Calculated properties

platinum silicide Pt4Si (I4/m) by r2SCAN → V_zz(Pt) 5.95 ×10²¹ V/m², η of the EFG at Pt 0.26, V_zz(Si) 1.83 ×10²¹ V/m²
intermetallic Fe2Pt (Pnma) by r2SCAN + spin-orbit coupling → orbital magnetic moment of platinum with spins along the a axis 0.091 Bohr magnetons, Pt orbital moment for magnetization along the c axis 0.089 Bohr magnetons
ScTa6Cl18 (R-3) by r2SCAN → net magnetic moment μ 0.00 Bohr magnetons per atom
intermetallic Ba3Ga4 (Immm) by r2SCAN → stiffness coefficient c12 8.0 GPa
intermetallic Mg3IrAg2In3 (P-62m) by r2SCAN → V_zz(Ir) 3.09 ×10²¹ V/m², η of the EFG at Ir 0.00
barium palladium phosphide Ba6PdP2 (C2/m) by r2SCAN+rVV10 → NN Ba–P separation 3.13 Å, NN Ba–Pd separation 3.16 Å
lanthanum gold germanide LaAuGe (P-6m2) by r2SCAN → unsigned quadrupole coupling constant (QCC) of Au 532 MHz, highest-frequency Au NQR line 266 MHz
BiPO4(0001)/InN(0001)A interface by r2SCAN+rVV10 with HSE06 band edges → conduction band offset of the film with respect to the substrate 3.08 eV
Cs3Rh2H9 (P63/mmc) by r2SCAN shifted to the HSE06 gap → direct optical absorption onset E_onset at 10 μm⁻¹ 4.20 eV
melilite-type Sr2MgGe2O7, germanium on the magnesium site (Ge_{Mg}) by r2SCAN with HSE06 band edges (remark: further charges may be stable) → photoluminescence linewidth at 300 K for recombination of a valence-band hole with the defect in charge state 0 0.80 eV
BiAsSe3 (P21/m), holes by HSE06 + spin-orbit coupling → maximum PF/τ at 300 K 8.8 ×10¹⁰ W/(m K² s), maximum PF/τ at 600 K 23 ×10¹⁰ W/(m K² s), maximum PF/τ at 900 K 36 ×10¹⁰ W/(m K² s)
FeICl5 (C2/c) by r2SCAN+U+rVV10 shifted to the HSE06 gap → direct-transition absorption coefficient α(589 nm) 21 per μm